According to r²SCAN, interstitial He in IrO2 (space group P42/mnm) (under 1 bar of He, if no compound forms) (remark: not checked against measurements) has a log10 of the solubility in He atoms per host atom (100 °C) of -35.0, a log10 of the solubility in He atoms per host atom (400 °C) of -22.2 and a log10 of the solubility in He atoms per host atom (800 °C) of -16.3.